First-principles data

* Na3Ce2NpTe6 (space group C2/m): r²SCAN+rVV10 theoretical least direct gap 0.87 eV, theoretical band gap with spin-orbit coupling 0.79 eV
* K2Se3 (space group Cmc21): hybrid DFT (HSE06) theoretical least direct gap 1.62 eV, theoretical band gap with spin-orbit coupling 1.49 eV
* KLiBeH4 (space group P21/m): hybrid DFT (HSE06) theoretical least direct gap 6.21 eV, theoretical band gap with spin-orbit coupling 6.19 eV
* Cs2Rb3Br3F2 (space group I4/mmm): hybrid DFT (HSE06) theoretical least direct gap 5.23 eV, theoretical band gap with spin-orbit coupling 5.07 eV, theoretical least direct gap with spin-orbit coupling 5.07 eV
* Rb3EuF6 (space group R-3m): hybrid DFT (HSE06) theoretical least direct gap 5.31 eV
* C6H10Br2HgN2S4 (space group P-1): hybrid DFT (HSE06) theoretical least direct gap 3.99 eV, theoretical band gap with spin-orbit coupling 3.95 eV, theoretical least direct gap with spin-orbit coupling 3.97 eV
* SrSc2Se4 (space group P2/m): hybrid DFT (HSE06) theoretical least direct gap 1.60 eV, theoretical band gap with spin-orbit coupling 1.51 eV
* Tl3In2I5 (space group C2/m): r²SCAN+rVV10 theoretical least direct gap 1.70 eV, theoretical band gap with spin-orbit coupling 1.49 eV
* C7H7ClO4 (space group P-1): hybrid DFT (HSE06) theoretical least direct gap 3.80 eV, theoretical band gap with spin-orbit coupling 3.62 eV
* Sm2CoMnO6 (space group P21/c): hybrid DFT (HSE06) (remark: 4f levels left out) theoretical least direct gap 3.02 eV
* C3H8N2O6Zn (space group P212121): hybrid DFT (HSE06) theoretical least direct gap 6.36 eV, theoretical band gap with spin-orbit coupling 6.31 eV
* Na2HgF4 (space group I41/amd): hybrid DFT (HSE06) theoretical least direct gap 4.53 eV, theoretical band gap with spin-orbit coupling 4.02 eV, theoretical least direct gap with spin-orbit coupling 4.40 eV